First-principles data

Crystal, System, Method, Remark, "ICOHP_avg,before of retained Ru–Ru back bonds for surface Ru that ends up bonded to 1 added I [eV]", "avg. ICOHP (Ru–Ru back bonds, intact), after modification, surface Ru bound to 1 added I [eV]"
initially unpassivated ruthenium (0001) surface with iodine adsorbed to an areal density of 5.3 atoms/nm², 0.76 nm² supercell, r2SCAN+rVV10, from a provisional projection, -1.57, -1.53